rutile TiO₂, gallium-on-titanium substitution paired with hydrogen in an interstitial position, charge -1, spin 1/2, about C1 symmetry, nucleus: Ti with 6 O at 1.86 to 2.05 Å, 2.88 Å from the atom with the most spin by r2SCAN on HSE06 geometries (remark: not checked against measurements) -> CQ(⁴⁷Ti) 21.2 MHz